Calculated properties

| Crystal | Symmetry | System | Functional | Result |
|---|---|---|---|---|
| LiNbO3-type LiTaO3 | - | Fe on the Ta site | r2SCAN | nearest-neighbour Fe–O distance, charge state +5 1.66 Å; displacement of Fe from the lattice site in charge state +5 0.38 Å; nearest-neighbour Fe–O distance, charge state +4 1.68 Å; displacement of Fe from the lattice site in charge state +4 0.33 Å; nearest-neighbour Fe–O distance, charge state +2 1.82 Å; displacement of Fe from the lattice site in charge state +2 0.23 Å |
| Pb2ZrTiO6 | No. 160 | Fe on the Zr site | DD-RSH-CAM | nearest-neighbour Fe–O distance, charge state -3 1.99 Å; displacement of Fe from the lattice site in charge state -3 0.05 Å; nearest-neighbour Fe–O distance, charge state -4 2.03 Å; displacement of Fe from the lattice site in charge state -4 0.13 Å |